formula  symmetry  method  theoretical least direct gap [eV]
TiNiB<sub>6</sub>N<sub>6</sub>F<sub>6</sub>  P312, No. 149  DFT-HSE06  1.75